Calculated properties

rhombohedral NaLaTe$_2$ in R-3m, rhombohedral; DFT-HSE06; computed E$_g$^dir 2.864 eV; directionally averaged hole effective mass (harmonic mean) 0.777 mₑ; shear modulus (VRH average) 16.14 GPa; E$_{VRH}$ 40.56 GPa; elastic tensor component C$_{11}$ 59.12 GPa; elastic tensor component C$_{12}$ 17.77 GPa
Pb2Cd2S3Te in Cm, +0.8% uniaxial strain along [010]; DFT-r2SCAN; volume 25.7 Å³/atom
hexagonal Ti$_4$AgInN$_2$ in P-6m2, hexagonal; DFT-PBEsol; bulk elastic modulus 152 GPa
cubic BaSi$_2$, ε$_{biax}$ = -2% in the (111) plane; DFT-r2SCAN; lowest optical-branch frequency at the BZ center (negative for an imaginary mode) 60.30 cm^-1
trigonal CrCdInF$_6$ in P312, trigonal, fixed MoCdInF$_6$ cell; PET-OMat-S (machine-learned potential) (remark: without LO-TO splitting); ω$_{max}$(Γ) 457 cm^-1
VCrIr3Co3 in P-6m2; DFT-r2SCAN (remark: doubtful; without LO-TO splitting); ω$_{max}$(Γ) 270 cm^-1
tetragonal YScGa$_2$O$_4$Se$_2$ in I4mm, tetragonal; AM05 (remark: doubtful: it includes the strain energy of another functional's geometry); E$_{mix}$ (ref. YGaO$_2$Se and ScGaO$_2$Se, both P4mm) 0.340 meV/atom
orthorhombic LaAuS$_2$ in Pnnm, orthorhombic; SevenNet-l3i5 (machine-learned potential); formation energy per atom -1.40 eV per atom
monoclinic BaSr$_2$CaSe$_4$ in P2/m, monoclinic; DFT-PBEsol; directionally averaged hole effective mass (harmonic mean) 0.464 mₑ; shear modulus (VRH average) 27.80 GPa; E$_{VRH}$ 69.22 GPa; Hill-averaged Poisson ratio 0.245; speed of sound (longitudinal, polycrystalline) 4.222 km s⁻¹
tetragonal LaYO$_2$Te in I4mm, tetragonal; DFT-PBEsol; lowest optical-branch frequency at the BZ center (negative for an imaginary mode) 73.88 cm^-1; orientationally averaged electronic relative permittivity ε$_r$,∞ 7.231; mean phonon thermal conductivity κ$_{ph}$ at a temperature of 300 K 6.516 W m⁻¹ K⁻¹; κ$_L$ perpendicular to c at room temperature 8.142 W m⁻¹ K⁻¹; κ$_l$,avg (300 K, no isotope scattering) 6.650 W m⁻¹ K⁻¹; long-wavelength refractive index n$_∞$ averaged over polarisation directions 2.689
orthorhombic ZrTiN$_2$ in Pmmn, orthorhombic; DFT-HSE06 (remark: doubtful: it includes the strain energy of another functional's geometry); formation energy per atom -1.78 eV per atom
rhombohedral CsAgF$_2$ in R-3m, rhombohedral; PET-MAD-S 1.6+D3(BJ) (machine-learned potential); volume 28.9 Å³/atom
CdZn3Se2Te2 in Pm, -1.2% biaxial strain in the (010) plane; Stillinger-Weber (force field); volume 26.4 Å³/atom
rhombohedral AgTaCl$_6$ in R-3, rhombohedral, under biaxial strain of +1.5% in the (0001) plane, other dimensions fixed; PBEsol+SOC; computed energy gap 2.00 eV
Nb3CuAu2Zn6 in Cmmm, -2.4% uniaxial strain along [010]; DFT-PBEsol; DOS near E$_F$ (about ±0.4 eV) 0.409 states/eV per atom; uniaxial tensile stress (negative in compression) -2.066 GPa
NbS2F2 in P-1, at 4 GPa; DD-RSH-CAM; computed energy gap 3.32 eV
trigonal Zr$_2$S in P-3m1, trigonal; DFT-PBEsol (remark: without LO-TO splitting); ω$_{max}$(Γ) 376 cm^-1
tetragonal ZrSi$_3$C$_4$ in P-4m2, tetragonal; DFT-r2SCAN; formation energy per atom -0.17 eV per atom
trigonal KPtO$_6$I in P312, trigonal, ε$_{biax}$ = +0.75% in the (11-20) plane; DFT (LDA); E$_{strain}$ 0.506 meV/atom; mean in-plane stress (negative in compression) 0.704 GPa
trigonal NaAgZnS$_2$ in P3m1, trigonal; PET-OMat-S (machine-learned potential) (remark: without LO-TO splitting); ω$_{max}$(Γ) 254 cm^-1
cubic LaSn$_2$ in Fd-3m, cubic, fixed LaIn$_2$ cell; DFT-HSE06; computed energy gap 0.00 eV
cubic MgScNi$_4$ in F-43m, cubic; DFT-HSE06; formation energy per atom -0.33 eV per atom
stannite Ag$_2$CdSnSe$_4$; DFT-HSE06; computed energy gap 0.77 eV
tetragonal Y$_3$LiCu$_2$ in P4/mmm, tetragonal; DFT-PBEsol; volume 21.6 Å³/atom